First-principles data

## ScVAu4 (space group P4/mmm), neutral Sc vacancy, 24-atom cell, from the pure elements
hybrid DFT (HSE06) results
remark: doubtful: it includes the strain energy of another functional's geometry
energy of formation: 3.6 eV

## SrYPb6 (space group Fm-3m), neutral Sr monovacancy (VSr), 32-atom simulation cell, with respect to the elemental phases
DFT-LDA results
remark: doubtful: it includes the strain energy of another functional's geometry
energy of formation: 2.4 eV

## Pd4Ga3Ge (space group R3), neutral B at an interstitial site (B_{i}), 32-atom simulation cell, with respect to the elemental phases
OFR2 results
remark: doubtful: it includes the strain energy of another functional's geometry
energy of formation: 2.7 eV

## In2CuAu3Sn3 (space group P3m1), neutral Au-on-In antisite (AuIn) (4-fold site), 36-atom simulation cell, with respect to the elemental phases
DFT (PBEsol) results
remark: doubtful
energy of formation: 0.5 eV

## Ti9VSi6 (space group P312), neutral Ti monovacancy (v_{Ti}) (site 3 of 4), 32-atom simulation cell, with respect to the elemental phases
DFT (r2SCAN) results
energy of formation: 3.3 eV

## GdCo2Si2 (space group I4/mmm), neutral Co-on-Si antisite (CoSi), 40-atom simulation cell, with respect to the elemental phases
DFT (PBEsol) results
energy of formation: 2.4 eV

## Cu2GeTe3 (space group Cc), neutral H at an interstitial site (H_{i}), 36-atom simulation cell, with respect to the elemental phases
DFT (PBEsol) results
energy of formation: 1.0 eV

## Ba2CePtO6 (space group Fm-3m), neutral Ce monovacancy (VCe), 40-atom simulation cell, with respect to the elemental phases
hybrid DFT (HSE06) results
remark: doubtful: it includes the strain energy of another functional's geometry
energy of formation: 14.7 eV

## Ba2Pd4InSn3 (space group P-4m2), neutral In-on-Pd antisite (InPd) (site 3 of 3), 30-atom simulation cell, with respect to the elemental phases
DFT (r2SCAN) results
energy of formation: 0.6 eV

## W4STe7 (space group Pm), neutral W monovacancy (VW) (site 3 of 4), 24-atom simulation cell, with respect to the elemental phases
r²SCAN+rVV10 results
energy of formation: 2.8 eV

## Zn4S3Te (space group Cm), neutral O at an interstitial site (O_{i}), 32-atom simulation cell, with respect to the elemental phases
DFT (r2SCAN) results
energy of formation: -0.3 eV

## In4HgTe3 (space group P2/c), neutral Hg-on-In antisite (HgIn) (next to 2 Hg and 4 Te), 32-atom simulation cell, with respect to the elemental phases
hybrid DFT (HSE06) results
remark: doubtful: it includes the strain energy of another functional's geometry
energy of formation: 0.3 eV

## Fe2ZrO5 (space group Cmcm), neutral O monovacancy (VO) (next to 3 Fe and 1 Zr), 48-atom simulation cell, with respect to the elemental phases
hybrid DFT (HSE06) results
remark: doubtful: it includes the strain energy of another functional's geometry
energy of formation: 3.8 eV

## CdGa2Se2Te2 (space group P1), neutral Ga monovacancy (VGa) (site 2 of 2), 35-atom simulation cell, with respect to the elemental phases
r²SCAN+D3(BJ) results
energy of formation: 3.2 eV

## Au3InSnBi (space group R3), neutral H at an interstitial site (H_{i}), 24-atom simulation cell, with respect to the elemental phases
hybrid DFT (HSE06) results
remark: doubtful: it includes the strain energy of another functional's geometry
energy of formation: 0.9 eV

## Ta2WVS8 (space group P3m1), neutral S monovacancy (v_{S}) (site 5 of 8), 36-atom simulation cell, with respect to the elemental phases
rVV10 results
energy of formation: 1.2 eV